## (2×2)-O/Ru(0001) (0.25 ML, hcp hollow), S atom (bonded to 2 H, and to Ru of the surface) of intact adsorbed H2S, adsorbed at a surface density of 0.99 × 10¹⁴ per cm²
r²SCAN ΔSCF on r²SCAN+rVV10 geometries results
core-level S 2p3/2 binding energy (from the Fermi level, calibrated to one measured line): 163.76 eV

## α-cristobalite SiO2(101) with 4.9 single silanols per nm², S atom (in C7H12HfNS; bonded to H and Hf; accepting an H bond from O, donating an H bond to O) of the adsorbed product of the step O-Hf(C5H5)(NMe2)2* + H2S → O-Hf(C5H5)(NMe2)(SH)* + HNMe2 (earlier: HfCp(NMe2)3 binds at O-H and loses NMe2 as HNMe2), coverage 0.61 per nm²
PBEsol ΔSCF on r²SCAN+rVV10 geometries results
remark: its lab check passed, but had no case like this; the product may have lower forms
core-level S 2p3/2 binding energy (from the vacuum level of the adsorbate-free surface, calibrated to one measured line): 167.91 eV